formula	symmetry	case	theory	remark	result
amorphous InGaZnO4 generated with a cooling rate of 270 K/ps	-	O atom (bonded to 2 In and 1 Ga at 1.86 to 2.18 Å), non-defective cell, melt-quench realization 7	r2SCAN with semicore states	such values missed their lab check; a learned potential made the glass; the sign means little, as η is near 1	C_Q(¹⁷O) 4.42 MHz
12.5 cat.% La + 6.25 cat.% Ti co-doped tetragonal HfO2 (P42/nmc) with compensating O vacancies on 3.12% of O sites	-	fully relaxed, single Hf26La4Ti2O62 SQS	DFT-HSE06	not checked against measurements; the tetragonal cell is distorted, and is tetragonal only on average	mean high-frequency relative permittivity 4.41
gas-phase reaction SiH3(NC4H8) → SiH2 + pyrrolidine	-	NC4H8: pyrrolidino	ωB97M-V//PBE0-D3(BJ)	not checked against measurements	enthalpy change of the reaction at 298 K 274.0 kJ mol⁻¹; reaction Gibbs energy, ΔrG, at T = 298 K and p = 1 bar 228 kJ mol⁻¹; reaction Gibbs energy, ΔrG, at T = 500 K and p = 1 bar 196 kJ mol⁻¹; reaction Gibbs energy, ΔrG, at T = 700 K and p = 1 bar 165 kJ mol⁻¹
near-interface Al_Ga plus H in an a-HfO2/a-InGaZnO4 stack	-	at a depth of 6.4 Å in amorphous InGaZnO4 from interface 1	DFT-r2SCAN	one site in one model; not checked against measurements	detachment energy of hydrogen as a free atom when the Fermi level lies at the valence band edge of amorphous InGaZnO4 4.54 eV; detachment energy of hydrogen as a free atom when the Fermi level lies at midgap of amorphous InGaZnO4 3.78 eV; binding energy of H relative to a free H atom (positive if bound), Fermi level at the CBM of amorphous InGaZnO4 3.03 eV
O vacancy decorated with 2 H atoms near the amorphous Al2O3/amorphous InGaZn4O7 interface	-	at a depth of 0.7 Å in amorphous Al2O3 from interface 1	DFT-HSE06	one site in one model; includes a wider rearrangement of the stack; a lower structure may be missing; the passivant doesn't stay bonded at the defect; not checked against measurements	binding energy relative to 2 separated H interstitials 4.5 Å deep in amorphous Al2O3 (positive for binding), with the Fermi level at the a-InGaZn4O7 VBM -0.38 eV; binding energy (positive if bound) relative to 2 separate atoms of interstitial H 4.5 Å into the amorphous Al2O3, Fermi level at mid-gap of amorphous InGaZn4O7 -0.38 eV; binding energy (positive if bound) relative to 2 separate atoms of interstitial H 4.5 Å into the amorphous Al2O3, Fermi level at the CBM of amorphous InGaZn4O7 -0.38 eV
gas-phase ion-pair formation e⁻ + HfCpMe3 → HfMe3⁺ + Cp⁻ + e⁻	-	-	PBE0-D3(BJ)//ωB97X-D3(BJ)	not checked against measurements	thermodynamic threshold (T = 0 K) 9.01 eV
aluminium	No. 225	P randomly substituted for Al, c = 5.8/100 per lattice site	DFT-PBEsol	-	smallest nearest-neighbour separation between phosphorus atoms 3.22 Å; closest P···Al contact 2.48 Å; smallest nearest-neighbour separation between aluminum atoms 2.73 Å
TaGe2	P6222	r2SCAN structure	DFT-r2SCAN	-	ballistic-limit conductance per cross-sectional area, current crossing the (0001) plane 0.389 ×10¹⁵ S/m²; ballistic-limit conductance per cross-sectional area, current crossing the (10-10) plane 0.432 ×10¹⁵ S/m²; ballistic-limit conductance per cross-sectional area, current crossing the (11-20) plane 0.448 ×10¹⁵ S/m²; ballistic-limit conductance per cross-sectional area, current crossing the (10-11) plane 0.441 ×10¹⁵ S/m²
bulk LaF3	P-3c1	etch reaction LaF3(s) + CO(g) → LaF3(CO)(g)	rev-vdW-DF2//r2SCAN+rVV10	only r2SCAN+rVV10 has a lab check's verdict	overall ΔE per removed atom 3.61 eV
a shorted capacitor of wurtzite AlN (0001) between N-ended WN(0001) electrodes	-	8 cation planes thick, NiAs-type WN strained to fit the film, abrupt single-domain model, at the interface that the polarization points away from	r2SCAN+rVV10	not checked against measurements; an electrode reconstructed	interfacial Al–W contact density (Al in the film, W in the electrode) 3.4 per nm²; d_min(Al_film–W_electrode) 3.35 Å; mean separation of film Al and electrode W atoms in contact across the interface 3.37 Å
amorphous In-Ga-Zn-O (In:Ga:Zn = 4:2:3)	-	In atom (neighbours O at 2.06, 2.12, 2.14, 2.14 and 2.17 Å; nearest metal Ga at 2.87 Å; 2.61 Å from the defect) at interstitial H (charge +1; as a hydroxyl; nearest metals Zn at 2.5 Å, In at 2.6 Å, In at 2.9 Å, In at 3.1 Å and Ga at 3.2 Å)	LAK on r2SCAN geometries	such values missed their lab check, which had only other elements; a learned potential made the glass	¹¹⁵In C_Q 270 MHz; asymmetry ηQ of the quadrupole coupling tensor 0.54
pristine Mo(110)	-	In atom (bonded to 3 C, and to 3 Mo of the surface) of intact adsorbed InMe3, areal coverage of 0.89 per square nanometer	PBEsol ΔSCF on r2SCAN+rVV10 geometries	its lab check passed, but had no case like this; partly dissociated, with a bond stretched by over 18%; its calibration, in a metal, may not carry over; at best metastable, as a reacted form is lower	In 3d5/2 BE (vs. EF, one-point calibration to experiment) 443.54 eV
(2×1)-reconstructed Si0.5Ge0.5(100) with each dimer atom capped by a single H	-	O atom (in ClMoO2; bonded to Mo; one of 2 alike) of the adsorbed product of the step Si-H* + MoO2Cl2 → Si-MoO2Cl* + HCl, areal coverage of 0.82 per square nanometer	PBEsol ΔSCF on r2SCAN+rVV10 geometries	its lab check passed, but had no case like this; one random arrangement of the alloy; the product may have lower forms; less sure, as electrons probably drifted into a level that the hole pulls down	EB(O 1s) (adsorbate-free surface E_vac = 0, calibrated to one experimental line) 535.15 eV
B1-phase GaN with Gd occupying 4.17% of cation sites	-	fully relaxed, single Ga46Gd2N48 SQS	HSE06 on r2SCAN+rVV10 geometries	this method missed its lab check; 4f levels left out	computed VBM–CBM gap (counting any defect levels) 1.7 eV
NiCl2 (10-14)	-	reaction Ni(N2H4)* + N2H4(g) → Ni(N2H4)2* at a top Ni atom (originally bonded to 5 Cl), 1.44 nm² surface cell	RPBE//r2SCAN+rVV10	not checked against measurements	ΔE_uptake of the ligand -0.67 eV
reaction Si2H6* → 2 SiH3* on Mo/Si-terminated tetragonal MoSi2(110)	-	-	rev-vdW-DF2	it probably has a faster way to split	breaking Si–Si bond length in the transition state 3.24 Å; magnitude of the TS imaginary frequency with the slab atoms held fixed 201 cm^-1; net charge on the adsorbate at the saddle point (Bader partitioning) -0.32 e; zero-point energy contribution to the forward activation barrier 0.00 eV